Simulation summary

FeB-type hafnium monosilicide, (100) facet, 13.6 Å thin film
functional: WC
remark: doubtful: it includes the strain energy of another functional's geometry
surface energy: 2.68 J/m2

beta-trisilicon tetranitride (P63/m, No. 176), (0001) facet, 4.4 Å thin film
functional: rev-vdW-DF2
remark: doubtful: it includes the strain energy of another functional's geometry
surface energy: 3.12 J/m2
measured: Si3N4 (phase not stated): mean surface energy = 1.8 J/m² (clean powder surface)

NiS (Fm-3m), (110) surface, 13.2 Å film
functional: DFT-PBEsol
surface energy: 0.92 J/m2

double hexagonal close-packed lanthanum metal, (0001) facet, 15.2 Å thin film
functional: WC
remark: doubtful: it includes the strain energy of another functional's geometry
surface energy: 0.78 J/m2

InAl2P3 (I-4m2, No. 119), (100) facet, 7.9 Å thin film
functional: rVV10
remark: doubtful: it includes the strain energy of another functional's geometry
surface energy: 0.97 J/m2

In3P2Sb (Imm2, No. 44), (010) facet, 6.4 Å thin film
functional: rSCAN
remark: doubtful: it includes the strain energy of another functional's geometry
surface energy: 0.70 J/m2

Hf2NbN3 (Immm), (001) surface, 4.7 Å film
functional: DFT-PBEsol
surface energy: 2.98 J/m2

β-PtI2 (P21/c), (001) surface, 10.0 Å film
functional: MACE-MPA-0+D3(BJ) (machine-learned potential)
surface energy: 0.62 J/m2

ε-titanium(II) oxide, (10-11) facet, 7.1 Å thin film
functional: MACE-MPA-0 (machine-learned potential)
surface energy: 1.19 J/m2

FeSi-type AuBe, (001) facet, 4.7 Å thin film
functional: PBE+SOC
remark: doubtful: it includes the strain energy of another functional's geometry
surface energy: 0.94 J/m2

TiIrO4 (Cmmm, No. 65), (100) facet, 9.6 Å thin film
functional: DFT-PBE
surface energy: 1.30 J/m2

fluorite CdF2 (Fm-3m), (110) surface, 5.8 Å film
functional: DFT-PBEsol
remark: doubtful: it includes the strain energy of another functional's geometry
surface energy: 0.63 J/m2